Computed values

[ωB97M-V//r²SCAN+rVV10] SiPh(OMe)3 adsorbed on Si(100)-(2×1), with one Cl on each dimer atom, molecular adsorption, coverage 0.42 nm⁻² (remark: not checked against measurements): adsorption energy (negative if bound) = -0.64 eV
[r2SCAN] low-density amorphous InGaZnO4 (4.75 g/cm³), O atom (bonded to 2 Ga and 1 Zn; 2.64 Å from the defect) at an O vacancy (charge +2; the missing O was bonded to 1 In, 1 Ga and 1 Zn; nearest metals Zn at 1.9 Å, In at 2.2 Å, Ga at 2.5 Å, Ga at 3.2 Å and Ga at 3.3 Å) (remark: not checked against measurements; a learned potential made the glass; without the cell's charged background, about 0.2 eV higher per unit of positive charge; with the core hole its sign may differ): initial-state O 1s binding-energy shift (relative to its element's mean in the defect-free film) = -0.38 eV, initial-state O 1s binding-energy shift (relative to the same atom without the defect) = 0.38 eV
[r²SCAN+rVV10] amorphous SiO2 with a surface OH concentration of 4.1 per nm², reaction O-H* + SiMe3(NEt2) → O-SiMe3* + HNEt2 (first ligand exchange), 1.45 nm² supercell (remark: one patch of a glass that a learned potential made; the reference surface relaxed to a lower form; the saddle covers only a later part of the step): Bader charge of the reacting O atom at the transition state = -1.64 e, Bader charge of the reacting H atom at the transition state = 0.39 e, Bader charge of the reacting Si atom at the transition state = 2.99 e, Bader charge of the reacting N atom at the transition state = -1.16 e
[ωB97X-D3(BJ)] gaseous SnF4(thf)⁺, doublet, in loosely held pieces, cation of: tetrafluoro(tetrahydrofuran)tin: Hirshfeld charge on the Sn atom = 1.00 e, least positive Hirshfeld charge on one F atom = -0.26 e, most positive Hirshfeld charge on one F atom = -0.22 e, Hirshfeld spin population on the Sn atom = 0.00, Hirshfeld spin population on each F atom = 0.00